Calculated properties

At the DD-PBE0 level, Ti$_{3}$GeN$_{4}$O$_{2}$ (space group P1) shows a calculated energy gap of 3.86 eV.

At the SCAN level, BiTe$_{2}$ (space group C2/m) shows a calculated energy gap of 0.30 eV.

At the HSE level, Ta$_{2}$VMoC$_{4}$ (space group R3m) shows a calculated energy gap of 0.00 eV.

According to evGW0@PBEsol, MgO (space group Pm$\bar{3}$m) has a calculated energy gap of 5.04 eV. When MgO (rocksalt, Fm-3m) is measured, the band gap is 7.67 eV (direct).

At the rMGGAC level, Al3As2Sb (space group P3m1) (at 4 GPa) shows a calculated energy gap of 1.25 eV.

At the HISS level, TlInZnSiTe4 (space group I222) (+1.5% uniaxial strain along [100]) shows a calculated energy gap of 0.71 eV.

At the rev-vdW-DF2 level, Y$_{2}$Si (space group R$\bar{3}$m) shows a calculated energy gap of 0.00 eV.

At the DFT-LDA level, Ti$_{2}$Hf$_{3}$WC$_{3}$ (space group P3m1) shows a calculated energy gap of 0.00 eV.